{"formula": "(0001)-oriented hexagonal La₂O₃ with a hydroxyl-terminated surface carrying 10.0 OH sites per nm²", "case": "reaction MoCl5 → MoCl4* + Cl* at a full inhibitor layer of aniline (bound by aniline + OH* → C6H6N* + H2O; 3.3 per nm²), less one molecule per cell,, at a gas pressure of 10 Pa, in a 1.20 nm² simulation cell", "xc": "transition-state theory on r²SCAN+rVV10", "remark": "not checked against measurements; a product has no bond to the surface, and might desorb; a surface atom is drawn up, over an unknown barrier; from a constrained structure, not a true saddle; other bonds change too; the adsorbed precursor is ionized, so this holds only at about one per cell; the slab has a lower form; the surface has many forms, and lower ones may exist; with estimated vibrations", "log10 of the site-normalised net rate (s⁻¹) at 250 °C, parallel reactions not considered": 4.1, "log10 of the site-normalised net rate (s⁻¹) at 400 °C, parallel reactions not considered": 4.1, "log10 of the site-normalised net rate (s⁻¹) at 550 °C, parallel reactions not considered": 4.0}
{"formula": "bare Mo(110)", "case": "reaction Al(iBu)3 → Al(iBu)2* + iBu* (Al(iBu)3 = triisobutylaluminium) at a full inhibitor layer of aniline (bound by aniline → C6H6N* + ½ H2; 2.6 per nm²), 1.54 nm² cell, gas at 10 Pa", "xc": "transition-state theory on optB88-vdW//r²SCAN+rVV10", "remark": "not checked against measurements; from a constrained structure, not a true saddle; the final products' energy is unknown; with estimated vibrations", "log10 of the site-normalised net rate (s⁻¹) at 150 °C, parallel reactions not considered": -35.8, "log10 of the site-normalised net rate (s⁻¹) at 250 °C, parallel reactions not considered": -29.6, "log10 of the site-normalised net rate (s⁻¹) at 350 °C, parallel reactions not considered": -25.4}